La₂CdZnP₂O₂ (P4̄m2) by r2SCAN meta-GGA => theoretical bandgap energy 1.3 eV
ordered PtSe₁.₈Te₀.₂ (Cm), sheet, 1-layer slab by r2SCAN+D3(BJ) => E_f -0.3 eV/atom